Computed values

At the DFT-HSE06 level, vanadium at the Zr position in baddeleyite (ZrO2) (charge 0, spin 1/2, about C1 symmetry, nucleus: O with 3 Zr at 2.07 to 2.17 Å, 2.69 Å from the atom with the most spin) shows a ¹⁷O A_iso of -5.00 MHz, an axial component of the ¹⁷O hyperfine tensor, (A∥ − A_iso)/2 of -1.33 MHz, a ¹⁷O quadrupolar coupling constant CQ of 1.69 MHz, a ηQ of 0.36, a ∫(ρ↑ − ρ↓) dV over the atom's Voronoi cell of 0.006 electrons and a s-projected spin magnetization within the atom's PAW sphere of 0.001 electrons.

According to PBEsol on HSE06 geometries, Co on Ge's site in rutile GeO2 [P42/mnm] (charge -2, spin 3/2, about D2h symmetry, nucleus: O with 3 Ge at 1.86 to 1.90 Å, 4.38 Å from the atom with the most spin, mean of 2 alike) has a ¹⁷O A_iso of -5.99 MHz, an axial component of the ¹⁷O hyperfine tensor, (A∥ − A_iso)/2 of -0.29 MHz, a ¹⁷O quadrupolar coupling constant CQ of 7.35 MHz and a ∫(ρ↑ − ρ↓) dV over the atom's Voronoi cell of 0.005 electrons.

At the DD-PBE0 on HSE06 geometries level, S at the O position paired with Sn at the Si position in alpha-quartz SiO2 (charge +3, spin 1/2, about C1 symmetry, nucleus: O with 2 Si at 1.61 to 1.62 Å, 2.97 Å from the atom with the most spin) shows a ¹⁷O A_iso of -12.0 MHz, an axial component of the ¹⁷O hyperfine tensor, (A∥ − A_iso)/2 of -3.43 MHz, a ¹⁷O quadrupolar coupling constant CQ of -5.47 MHz and a ∫(ρ↑ − ρ↓) dV over the atom's Voronoi cell of 0.025 electrons.

According to PBEsol on HSE06 geometries, Ga at the Hf position paired with a vacancy on the O sublattice in hafnium zirconium oxide HfZrO4 [Pc, No. 7] (polar orthorhombic phase, Hf and Zr in alternate (001) planes, charge +2, spin 1/2, on the O site with 2 Hf and 1 Zr at a mean 2.11 Å, about C1 symmetry, nucleus: O with 1 Hf at 2.07 Å, 2 Zr at 2.07 to 2.19 Å and 1 Ga at 2.37 Å, 2.71 Å from the atom with the most spin) has a ¹⁷O A_iso of -4.85 MHz, an axial component of the ¹⁷O hyperfine tensor, (A∥ − A_iso)/2 of -7.48 MHz, a ¹⁷O quadrupolar coupling constant CQ of -1.74 MHz and a ∫(ρ↑ − ρ↓) dV over the atom's Voronoi cell of 0.046 electrons.

According to r²SCAN on HSE06 geometries, Ti at the Y position in bixbyite Y2O3 (charge +2, spin 1/2, on the Y site with 6 O at a mean 2.28 Å, about C1 symmetry, nucleus: O with 1 Ti at 1.90 Å and 3 Y at 2.40 to 2.54 Å, 2.83 Å from the atom with the most spin) (remark: in a test radical the isotropic part was over 25% off the all-electron value) has a ¹⁷O A_iso of -10.4 MHz and an axial component of the ¹⁷O hyperfine tensor, (A∥ − A_iso)/2 of -10.2 MHz.

According to DFT-HSE06, Be at the Ga position paired with Fe at the Ga position in monoclinic Ga2O3 (charge -1, spin 5/2, on the Ga site with 4 O at a mean 1.84 Å and the Ga site with 6 O at a mean 2.00 Å, about C1 symmetry, nucleus: O with 1 Be at 1.69 Å, 1 Fe at 1.91 Å and 1 Ga at 1.93 Å, 1.91 Å from the atom with the most spin) has a ¹⁷O A_iso of -12.7 MHz, an axial component of the ¹⁷O hyperfine tensor, (A∥ − A_iso)/2 of -2.54 MHz, a ¹⁷O quadrupolar coupling constant CQ of 3.45 MHz, a ηQ of 0.53, a ∫(ρ↑ − ρ↓) dV over the atom's Voronoi cell of 0.197 electrons and a s-projected spin magnetization within the atom's PAW sphere of 0.008 electrons.

At the DFT-HSE06 level, interstitial H next to interstitial H in rutile TiO2 [P42/mnm] (charge 0, spin 1, about C1 symmetry, nucleus: O with 3 Ti at 1.87 to 2.03 Å, 7.12 Å from the atom with the most spin) shows a ¹⁷O A_iso of 3.04 MHz, an axial component of the ¹⁷O hyperfine tensor, (A∥ − A_iso)/2 of -1.39 MHz, a ∫(ρ↑ − ρ↓) dV over the atom's Voronoi cell of 0.015 electrons, a s-projected spin magnetization within the atom's PAW sphere of -0.001 electrons and a p-projected spin magnetization within the atom's PAW sphere of -0.008 electrons.

According to DD-PBE0 on HSE06 geometries, F at the O position paired with La at the Hf position in ferroelectric orthorhombic HfO2 (charge +1, spin 1/2, on the O site with 3 Hf at a mean 2.10 Å, about C1 symmetry, nucleus: O with 1 O at 2.07 Å, 2 Hf at 2.09 to 2.10 Å and 1 La at 2.31 Å, with the most spin) (remark: a lower, rearranged state exists; the electron may be partly the host's own) has a ¹⁷O A_iso of -56.0 MHz, an axial component of the ¹⁷O hyperfine tensor, (A∥ − A_iso)/2 of -84.4 MHz, a ¹⁷O quadrupolar coupling constant CQ of -8.68 MHz and a ∫(ρ↑ − ρ↓) dV over the atom's Voronoi cell of 0.510 electrons.

At the DD-PBE0 on HSE06 geometries level, B on Mg's site next to B on Mg's site in MgO [Fm-3m] (charge +1, spin 1/2, about C2 symmetry, nucleus: O with 1 B at 1.43 Å and 4 Mg at 2.01 to 2.41 Å, 1.43 Å from the atom with the most spin, mean of 2 alike) (remark: this charge is never the stable one) shows a ¹⁷O A_iso of -24.2 MHz, an axial component of the ¹⁷O hyperfine tensor, (A∥ − A_iso)/2 of -11.7 MHz, a ¹⁷O quadrupolar coupling constant CQ of -4.76 MHz and a ∫(ρ↑ − ρ↓) dV over the atom's Voronoi cell of 0.064 electrons.

According to r²SCAN on HSE06 geometries, Zn on La's site in hexagonal La2O3 [P-3m1] (charge -2, spin 1/2, about Cs symmetry, nucleus: O with 1 Zn at 2.14 Å and 3 La at 2.40 to 2.43 Å, 2.14 Å from the atom with the most spin, mean of 3 alike) (remark: this charge is never the stable one; in a test radical the isotropic part was over 25% off the all-electron value) has a ¹⁷O A_iso of -55.2 MHz and an axial component of the ¹⁷O hyperfine tensor, (A∥ − A_iso)/2 of -6.03 MHz.

According to DFT-HSE06, La at the Hf position paired with La at the Hf position in zircon-type HfSiO4 (charge 0, spin 1, about C1 symmetry, nucleus: O with 1 Si at 1.65 Å and 1 Hf at 2.09 Å, with the most spin) (remark: the defect's images may have set the spin's place) has a ¹⁷O A_iso of -27.5 MHz, an axial component of the ¹⁷O hyperfine tensor, (A∥ − A_iso)/2 of -46.3 MHz, a ¹⁷O quadrupolar coupling constant CQ of -9.40 MHz, a ηQ of 0.79, a ∫(ρ↑ − ρ↓) dV over the atom's Voronoi cell of 0.565 electrons and a s-projected spin magnetization within the atom's PAW sphere of 0.011 electrons.

According to PBEsol on HSE06 geometries, B at the Si position paired with a N-on-O antisite defect in sinoite (Si2N2O) (charge +1, spin 1/2, about C1 symmetry, nucleus: O with 2 Si at 1.60 to 1.64 Å, 4.02 Å from the atom with the most spin) has a ¹⁷O A_iso of 0.26 MHz, an axial component of the ¹⁷O hyperfine tensor, (A∥ − A_iso)/2 of -1.95 MHz, a ¹⁷O quadrupolar coupling constant CQ of -5.06 MHz and a ∫(ρ↑ − ρ↓) dV over the atom's Voronoi cell of 0.011 electrons.

According to DFT-HSE06, N at the O position paired with P at the Si position in zircon-type ZrSiO4 (charge +1, spin 1/2, about Cs symmetry, nucleus: O with 1 Si at 1.63 Å and 2 Zr at 2.12 to 2.32 Å, 2.82 Å from the atom with the most spin, mean of 2 alike) has a ¹⁷O A_iso of -7.07 MHz, an axial component of the ¹⁷O hyperfine tensor, (A∥ − A_iso)/2 of -4.04 MHz, a ∫(ρ↑ − ρ↓) dV over the atom's Voronoi cell of 0.022 electrons, a s-projected spin magnetization within the atom's PAW sphere of 0.001 electrons and a p-projected spin magnetization within the atom's PAW sphere of 0.019 electrons.

At the DD-PBE0 on HSE06 geometries level, Cu at the Zn position paired with Li at the Zn position in wurtzite ZnO (charge 0, spin 1, about Cs symmetry, nucleus: O with 1 Cu at 1.92 Å and 3 Zn at 1.98 to 2.00 Å, 1.92 Å from the atom with the most spin) shows a ¹⁷O A_iso of -4.32 MHz, an axial component of the ¹⁷O hyperfine tensor, (A∥ − A_iso)/2 of 4.05 MHz, a ¹⁷O quadrupolar coupling constant CQ of 1.07 MHz and a ∫(ρ↑ − ρ↓) dV over the atom's Voronoi cell of 0.092 electrons.

According to DD-PBE0 on HSE06 geometries, Cr at the Sn position in cassiterite (SnO2) (charge 0, spin 1, about D2h symmetry, nucleus: O with 3 Sn at 2.05 to 2.07 Å, 3.8 Å from the atom with the most spin, mean of 4 alike) has a ¹⁷O A_iso of -2.16 MHz, an axial component of the ¹⁷O hyperfine tensor, (A∥ − A_iso)/2 of -0.35 MHz, a ¹⁷O quadrupolar coupling constant CQ of 6.54 MHz and a ∫(ρ↑ − ρ↓) dV over the atom's Voronoi cell of 0.004 electrons.

At the DFT-HSE06 level, Ca at the Al position in corundum (Al2O3) (charge 0, spin 1/2, about C1 symmetry, nucleus: O with 4 Al at 1.84 to 1.98 Å, 4.92 Å from the atom with the most spin) shows a ¹⁷O A_iso of -3.13 MHz, an axial component of the ¹⁷O hyperfine tensor, (A∥ − A_iso)/2 of -3.87 MHz, a ¹⁷O quadrupolar coupling constant CQ of 2.22 MHz, a ηQ of 0.63, a ∫(ρ↑ − ρ↓) dV over the atom's Voronoi cell of 0.021 electrons and a s-projected spin magnetization within the atom's PAW sphere of 0.001 electrons.

At the PBEsol on HSE06 geometries level, O at the N position paired with a vacancy on the B sublattice in c-BN (charge -1, spin 1/2, about Cs symmetry, nucleus: O with 3 B at 1.52 Å, part of the defect, 2.82 Å from the atom with the most spin) shows a ¹⁷O A_iso of 2.15 MHz, an axial component of the ¹⁷O hyperfine tensor, (A∥ − A_iso)/2 of -0.27 MHz, a ¹⁷O quadrupolar coupling constant CQ of 8.20 MHz and a ∫(ρ↑ − ρ↓) dV over the atom's Voronoi cell of 0.003 electrons.